First-principles data

K4B3N3 (P321) by r2SCAN -> minimum ħω_p over polarizations 1.24 eV, solar absorptivity of a planar surface 18 %, quasi-static Q_LSPR (−ε1/ε2) at 532 nm 4.13, spectral reflectance at 532 nm 80 %, daylight transmittance at a film thickness of 10 nm 95 %, reflectance difference between polarizations at 532 nm 8 points
D022 TaPd3 (I4/mmm) by r2SCAN -> minimum ħω_p over polarizations 4.05 eV, solar absorptivity of a planar surface 47 %, quasi-static Q_LSPR (−ε1/ε2) at 633 nm 0.00, spectral reflectance at 633 nm 53 %, VLT of a 10 nm film 16 %
Sc2Hf2N2S3 (R-3m), wavelength: 633, thickness: 10 by r2SCAN -> minimum ħω_p over polarizations 0.63 eV, ratio of the second-largest to the largest principal plasma energy 1, spectral reflectance at 633 nm 29 %, quasi-static Q_LSPR (−ε1/ε2) at 633 nm 0.00, lightness index L* 58, a* (+ red, − green) 0.00
Hf3Te2 (I4/mmm), wavelength: 633, thickness: 10 by r2SCAN+D4 -> minimum ħω_p over polarizations 1.10 eV, spectral reflectance at 633 nm 35 %, quasi-static Q_LSPR (−ε1/ε2) at 633 nm 0.00, lightness index L* 67, a* (+ red, − green) -2, CIE b* -3
Na2AlO2 (R-3m) by r2SCAN+rVV10 -> minimum ħω_p over polarizations 0.18 eV, solar absorptivity of a planar surface 38 %, quasi-static Q_LSPR (−ε1/ε2) at 633 nm 3.44, spectral reflectance at 633 nm 66 %, daylight transmittance at a film thickness of 10 nm 98 %, reflectance difference between polarizations at 633 nm 80 points
Na2Li4Au3In3 (I-4m2) by r2SCAN -> minimum ħω_p over polarizations 5.78 eV, solar absorptivity of a planar surface 23 %, quasi-static Q_LSPR (−ε1/ε2) at 633 nm 3.41, spectral reflectance at 633 nm 87 %, daylight transmittance at a film thickness of 10 nm 63 %
CaHf2N3 (P-3m1) by r2SCAN+rVV10 -> minimum ħω_p over polarizations 2.95 eV, solar absorptivity of a planar surface 49 %, quasi-static Q_LSPR (−ε1/ε2) at 633 nm 0.70, spectral reflectance at 633 nm 37 %
Li2RhCu (Pmmm), wavelength: 633, thickness: 10 by r2SCAN -> minimum ħω_p over polarizations 2.82 eV, spectral reflectance at 633 nm 56 %, quasi-static Q_LSPR (−ε1/ε2) at 633 nm 0.26, lightness index L* 79, a* (+ red, − green) 0.00, CIE b* 4